Computed values

| formula | space group | case | method | remark | result |
|---|---|---|---|---|---|
| SC16 gallium arsenide | - | Pt_Ga, 1 in 32 | MACE-MPA-0 (machine-learned potential) | - | energy of substitution 0.56 eV |
| YLaP2 | P4/mmm | V_P[0] (next to 2 La and 4 Y), 32-atom cell, from the pure elements | PET-OMat-S (machine-learned potential) | - | energy of formation 2.66 eV |
| PtTa4 | P-1 | - | r²SCAN | - | K0 226 GPa |
| hafnium titanate | Pnc2 | Ti_i[0], 24-atom cell | LDA | doubtful | total magnetization of the cell 0.399 μ_B; highest spin moment of any atom 0.172 μ_B |
| In4Ga3Te6Se | P-1 | neutral Se interstitial, 28-atom cell, from the pure elements | HSE06 | doubtful: it includes the strain energy of another functional's geometry | energy of formation 1.29 eV |
| GeSi13 | C2 | - | HISS+SOC | - | calculated widest DOS gap near the Fermi level EF 1.383 eV; calculated energy gap between occupied and unoccupied states 1.383 eV |
| BaZnGe | P63/mmc | (11-20) surface, 6.6 Å film | r²SCAN | - | density of states within about 0.2 eV of the Fermi energy 0.508 states/eV per atom |
| (11-20) Zn2CdS3 surface | R3m | 7.8 Å film | r2SCAN+D4 | - | CBM depth below vacuum 3.66 eV |
| (110) Sn2In2Ag surface | I4mm | 11.5 Å film | HISS | - | density of states within about 0.2 eV of the Fermi energy 0.371 states/eV per atom |
| Al2Pd | Fm-3m | Pb_Pd, 1 in 16 | MACE-MPA-0 (machine-learned potential) | - | energy of substitution 2.83 eV |
| Sn4VSe10 | C2/m | - | rVV10 | - | net magnetic moment μ 0.07 Bohr magnetons per atom |
| (100) ZnCd2Te3 surface | C2 | 6.7 Å film | r²SCAN | - | ionisation energy 5.52 eV |
| FeRh2Al8 | - | (001) film, about 11 Å thick (on the ordered crystal's own axes) | HISS | not the ground state; doubtful | spin polarisation near the Fermi level 5.99 % |
| Al3In3P5Sb | Pm | Ru_In (next to 4 P), 1 in 6 | GAM | doubtful: the moment doesn't fit the electron count, so bands are partly filled on this k-mesh | calculated energy gap between occupied and unoccupied states 0.000 eV |
| Ga5In3Se4S4 | P1 | - | r2SCAN+rVV10 | - | calculated widest DOS gap near the Fermi level EF 1.317 eV; calculated energy gap between occupied and unoccupied states 1.317 eV |
| K2VCl3F | Immm | (010) surface, 12.2 Å film | r²SCAN | not the ground state | CBM depth below vacuum 2.01 eV |